Simulation summary

Se4Sn2Sr (space group I222, no. 23) by r²SCAN+rVV10 => minimum Sn–Se interatomic distance 2.55 angstrom, minimum Sr–Se interatomic distance 3.15 angstrom
Ti2NbRu3 (space group P4/mmm) by r²SCAN => CIELAB lightness L* 81, a* coordinate in CIELAB color space -1, b* coordinate in CIELAB colour space -4, CIELAB chroma C* 4